Computed values

Formula & Space group & Functional & Volume per atom [Å3/atom] \\
\hline
Li2PtCd & F-43m & DFT-PBEsol & 15.6 \\